When CsK2YbCr2O8 [Cm] is calculated with r2SCAN+U, the μ_Yb is -0.72 μB.
We ran DFT (r2SCAN) on CuGaRhO4 [#74] and found that its μ_Cu is 0.50 μB and its μ_Rh is 0.19 μB.
When LuFeC2 [#38] is calculated with DFT (r2SCAN), the μ_Fe is 1.68 μB.
We ran DFT (r2SCAN) on Fe4Rh [#87] and found that its μ_Fe is 2.96 μB and its μ_Rh is 0.95 μB.
When CoPt(NH3)4(C2O4)2·4H2O [#23] is calculated with r2SCAN+U+rVV10, the μ_Co is 2.60 μB.
When KEuPSe4 [#62] is calculated with r2SCAN+rVV10, the μ_Eu is 6.84 μB.
When VMn4Co10Si5 [#166] is calculated with DFT (r2SCAN), the μ_V is 0.21 μB.
We ran DFT (r2SCAN) on MnIr4Ga3 [I4/mmm] and found that its μ_Mn is 3.86 μB and its μ_Ir is 0.17 μB.
We ran DFT (r2SCAN) on Sc6GaSn2 [#189] and found that its μ_Ga is -0.09 μB and its μ_Sn is -0.06 μB.
We ran r2SCAN+U on Ba4CoRe2O12 [R-3m] and found that its μ_Co is 2.65 μB.
We ran DFT (r2SCAN) on Sc2Mn3Ni [#194] and found that its μ_Sc is -0.24 μB and its μ_Ni is 0.25 μB.
We ran r2SCAN+rVV10 on MnPdTe4 [#10] and found that its μ_Mn is 3.73 μB and its μ_Pd is 0.05 μB.